DFT results

Q: What does r²SCAN give for W on Hf's site next to a vacancy of O in monoclinic HfO2 (P21/c) (on the O site with 3 Hf neighbours at a mean 2.08 Å, net spin 2 μB at charge +2 and 1 μB at charge +1, in a metastable form at charge +2 and +1) (remark: such barriers missed their lab check, and real ones can be far lower)?
A: The electron capture barrier Eb (classical, CCD, initial charge state q = +2) is 0.38 eV and the nonradiative electron capture barrier in the Marcus approximation, charge state +2 before capture is 0.32 eV.

Task: estimate the r²SCAN result for a vacancy of Si next to interstitial O in 4H-SiC (P63mc) (on the quasi-cubic site of Si, net spin 1 μB at charge -1 and 0 μB at charge -2, in a metastable form at charge -1) (remark: the same atoms are lower as another defect; such barriers missed their lab check, and real ones can be far lower).
Answer: electron capture barrier Eb (classical, CCD, initial charge state q = -1) 0.00 eV and nonradiative electron capture barrier in the Marcus approximation, charge state -1 before capture 0.00 eV